model of the native oxide film on cobalt, wurtzite CoO(0001) with bridging OH at a surface density of 5.7 nm⁻², reaction O-H* + Hf(NMe2)4 → O-Hf(NMe2)3* + HNMe2 (Hf(NMe2)4 = tetrakis(dimethylamido)hafnium) at a full inhibitor layer of (dimethylamino)trimethylsilane (bound by SiMe3(NMe2) + H* → SiC3H9* + C2H7N; 2.8 per nm²), less one molecule per cell,, 10 Pa gas pressure, 1.40 nm² cell | transition-state theory on rev-vdW-DF2//r2SCAN+rVV10 (remark: not checked against measurements; this method nearly closes the oxide's gap; with estimated vibrations) | Arrhenius activation energy of the reaction from the adsorbed state (250 °C): 0.01 eV | log10 of the rate constant of the reaction from the adsorbed state in s⁻¹ (250 °C): 13.0 | log10 of the reverse rate constant in s⁻¹ (250 °C): 5.2 | log10 of the reaction probability per collision (250 °C): -9.7
OH-terminated amorphous SiO2 (4.1 OH nm⁻²), reaction [C8H17O3P]H* + MoO2Cl2 → [C8H17O3P]MoO2Cl* + HCl at a full inhibitor layer of octylphosphonic acid (bound by OctPO3H2 + OH* → PC8H18O3* + H2O; 4.1 per nm²), 1.45 nm² surface unit cell | r2SCAN+rVV10 (remark: an unconfirmed saddle; one patch of a glass that a learned potential made; the slab has a lower form) | reacting H-Cl distance at the transition state: 1.41 Å | reacting Mo-O distance at the transition state: 2.17 Å | reacting O-H distance at the transition state: 1.45 Å | reacting Mo-Cl distance at the transition state: 2.63 Å